Simulation summary

RPBE on rescaled rev-vdW-DF2 geometries gives subsurface F interstitial in tetragonal MoSi2(110), Mo/Si-terminated (weakest-bound F at 9.3 atoms/nm² (5/cell), most stable site at 2.15–4.3 Å depth, others still adsorbed) (remark: the same calculation in rev-vdW-DF2 missed its lab check on pure metals; metastable, as a structure with a displaced host atom lies lower; reference state: metastable, as a structure with a displaced host atom lies lower) an energy relative to F on the surface of 4.78 eV.
rev-vdW-DF2 predicts that subsurface interstitial F under the stepped Ir(211) surface (the most weakly bound atom of an adsorbed layer of 9.6 F atoms/nm² (7 per cell), with the others left on the surface, most stable site 2.15 to 4.3 Å deep) (remark: this method missed its lab check on pure metals) has an energy relative to F on the surface of 6.00 eV.
RPBE on rescaled rev-vdW-DF2 geometries predicts that interstitial F in the subsurface of Co/Si-terminated CoSi2(110) (weakest-bound F at 4.9 atoms/nm² (4/cell), most stable site at 2.15–4.3 Å depth, others still adsorbed) (remark: the same calculation in rev-vdW-DF2 missed its lab check on pure metals; metastable, as a structure with another adatom moved lies lower) has an energy relative to F on the surface of 3.38 eV.
BEEF-vdW on rescaled rev-vdW-DF2 geometries gives interstitial F in the subsurface of Si/Ti-terminated Ti5Si3(0001) (F in its lowest-energy position at depths up to 2.15 Å, 2.1 atoms nm⁻²) (remark: the same calculation in rev-vdW-DF2 missed its lab check on pure metals; not fully relaxed; reference state: not fully relaxed) an energy relative to F on the surface of 1.53 eV.
r2SCAN+rVV10 on rescaled rev-vdW-DF2 geometries gives F at a subsurface interstitial site of Pd(111) (weakest-bound F at 5.0 atoms/nm² (3/cell), most stable site at 2.15–4.3 Å depth, others still adsorbed) (remark: the same calculation in rev-vdW-DF2 missed its lab check on pure metals; a host atom moved far off its site) an energy relative to F on the surface of 2.49 eV.